Simulation summary

Crystal, Symmetry, System, Method, Remark, Result
gas-phase dissociative ionization e⁻ + SnF4(NCMe) → SnF3(NCMe)⁺ + F + 2 e⁻, -, NCMe: acetonitrile, PBE0-D3(BJ)//ωB97X-D3(BJ), not checked against measurements, thermochemical threshold energy at 0 K 11.97 eV
monoclinic gallium oxide, -, "Er-for-Ga substitution (Er_{Ga}), octahedral Ga position, charge q = 0, defect density 1e20 cm⁻³, cell setting with b < c < a", r2SCAN + T-matrix and Boltzmann transport, this method missed its lab check, lattice thermal conductivity at 300 K (along a) 10.7 W/(m K); lattice thermal conductivity at 300 K (along b) 17.7 W/(m K); lattice thermal conductivity at 300 K (perpendicular to a and b) 13.5 W/(m K)
alpha-molybdenum ditelluride, -, Ta-for-Mo substitution (Ta_{Mo}), r2SCAN+rVV10 with HSE06 band edges + a hydrogenic model with r2SCAN's band mass, "spin-orbit coupling matters here, and is left out; less sure for a partly filled d or f shell; this method missed its lab check", transition level above valence band (0/-1) 0.08 eV; transition level below conduction band (0/-1) 1.11 eV
HfSiO4, I41/amd, "interstitial H, charge 0, spin 1/2, about C2 symmetry, nucleus: Hf with 8 O at 2.11 to 2.29 Å, 2.87 Å from the atom with the most spin, mean of 2 alike", r2SCAN on HSE06 geometries, this charge is never the stable one; the isotropic part lacks core polarization, isotropic ¹⁷⁷Hf hyperfine coupling a -3.49 MHz; axial ¹⁷⁷Hf hyperfine coupling b (A∥ = a + 2b) -0.10 MHz